Simulation summary

We ran DFT (PBE) on MgCoGa2 in #14 and found that its formation energy per atom is -0.3 eV/atom.

When Li2MnSi in P4/nmm is calculated with r2SCAN meta-GGA, the formation energy per atom is -0.3 eV/atom.

We ran DFT (PBE) on bromellite (beryllia) and found that its formation energy per atom is -2.7 eV/atom. Experimentally, it has a formation enthalpy of -145.4 kcal/mol (α, 298 K).

When FeVF6 in #123 is calculated with r2SCAN+U, the formation energy per atom is -2.9 eV/atom.

We ran r2SCAN+U on Sr2MnMoO5 in #46 and found that its formation energy per atom is -2.6 eV/atom.

When Nb2Se3S in P3m1 is calculated with r2SCAN+D4, the formation energy per atom is -1.1 eV/atom.

When Ag(IO3)2 in #4 is calculated with r2SCAN+rVV10, the formation energy per atom is -0.3 eV/atom.

We ran vdW-DF-cx on NaCaBiI6 in #149 and found that its formation energy per atom is -1.0 eV/atom.

When SrNi2F6 in #121 is calculated with r2SCAN meta-GGA, the formation energy per atom is -2.9 eV/atom.

When KYSe2 in #194 is calculated with r2SCAN meta-GGA, the formation energy per atom is -2.0 eV/atom.

When KCuCoS2 in #66 is calculated with DFT (PBE), the formation energy per atom is -0.6 eV/atom.

When cementite-type Pd3Si (spin polarization neglected) is calculated with r2SCAN meta-GGA, the formation energy per atom is -0.6 eV/atom. Experiment gives Pd3Si (Pnma) a formation enthalpy of -253 kJ/mol (298 K).